* FeSc2S4 [Fd-3m], (111) surface, ending in half a plane of Sc over Fe: r²SCAN outer atoms move out from slab middle (Sc) -0.46 Å